| Compound | Space group | Method | Elastic constant C33 [GPa] | Elastic constant C44 [GPa] | Elastic constant C66 [GPa] |
|---|---|---|---|---|---|
| C54 TiSi₂ | - | LDA | 442 | 78.6 | 127 |
| γ-Ge3N4 | Fd-3m | vdW-DF2 | 278 | 186 | 186 |